La2O6PtZn in C2/m was studied in DFT (PBEsol) (remark: doubtful), where its electron effective mass equals 1.56 electron masses.
CdHg2Zn2S5 in R3m (at 8 GPa) was studied in Stillinger-Weber (force field), where its volume equals 20.9 Å³ per atom.
Measurements on K0.5Na0.5NbO3 (alloy, monoclinic perovskite) find a density of 4.54 g/cm³ (ceramic, X-ray density, X-ray diffraction). KNaNb2O6 (potassium sodium niobate) in Pmm2 was studied in DFT (PBEsol), where its lattice constant a equals 3.937 Å, its lattice constant b equals 5.639 Å, its lattice constant c equals 5.668 Å and its density equals 4.538 g/cm³.
Within DD-RSH-CAM, Ag2CaS4Sn in I-42m is found to have a computed smallest direct gap of 2.595 eV.